DFT results

formula & symmetry & method & result \\
\hline
Sr$_{3}$B$_{2}$S$_{6}$ & C2/c & diffusion Monte Carlo on cohesion (with LDA's fixed nodes, against r2SCAN) & correction by diffusion Monte Carlo to the cohesive energy -0.09 eV per atom \\
Li$_{3}$Cr$_{4}$O$_{8}$ (lithium chromium oxide) & R$\bar{3}$m & r2SCAN+U & formation energy -2.31 eV/atom \\